DFT results

Q: What does HISS give for a (11-20)-oriented surface of rhombohedral LaZnPS in #166 (thickness t = 8.6 Å)?
A: The calculated bandgap energy is 2.5 eV.

Task: estimate the hybrid DFT (HSE06) result for Pu2ZnPd3 in R-3m (remark: doubtful: it includes the strain energy of another functional's geometry).
Answer: excess enthalpy over a mechanical mixture of Fd-3m PuZn2 and Fd-3m PuPd2 -216.2 meV atom⁻¹